CrMg3 in I4/mmm was studied in r²SCAN (remark: doubtful: differences from other cells or methods may come from unequal k-meshes, smearings or other settings), where its largest single-site spin moment (m_max) equals 4.223 μ_B.
HfZrGe2O8 in P-42m was studied in r²SCAN, where its optical absorption threshold at 10 per micron equals 4.210 eV, its optical reflectivity at a wavelength of 589 nm equals 16.84 %, its 589 nm extinction coefficient equals 0.124, its real refractive index (193 nm) equals 2.513 and its 193 nm extinction coefficient equals 0.615.
BaSr3O8 in Fmmm was studied in HSE, where its maximum distance from Sr to its first-shell neighbors equals 2.611 Å.
Zr4ZnC2Bi in P-6m2 was studied in r²SCAN, where its average volume per atom equals 17.9 Å^3/atom.
LaPtAuZn2 in P4/nmm was studied in PET-MAD-S 1.6 (machine-learned potential) (remark: doubtful: it relaxed to a cell whose proportions differ from the given one's by over 8%), where its K0 equals 104 GPa.
Within GGA-PBEsol, Cr3S4 in R-3 (P = 4 GPa) is found to have a density of states N(E) averaged over approximately EF ± 0.4 eV of 0.600 states/eV per atom.
AgBr4 in C2/m was studied in PET-MAD-S 1.6 (machine-learned potential) (remark: doubtful: it includes the strain energy of another functional's geometry), where its E_f equals -0.27 eV atom⁻¹.
Within GW (G0W0@HSE06), RbIn3I4 in Cmmm is found to have a calculated Eg^dir of 2.967 eV.
Within PET-MAD-S 1.6 (machine-learned potential), TaAgZn6 in P4/mmm is found to have an average volume per atom of 14.9 Å^3/atom.
Sr4As2ClBr in P-1 was studied in MS0, where its calculated Eg^dir equals 1.041 eV.
Within TM, Zr4TiRuN6 in Amm2 is found to have a density of states N(E) averaged over approximately EF ± 0.4 eV of 0.402 states/eV per atom.
Within SCAN+rVV10, MoGeO4 in Pmmm (remark: doubtful: it includes the strain energy of another functional's geometry) is found to have a relative energy E_rel (reference: I41md ordering) of 35.40 meV/atom.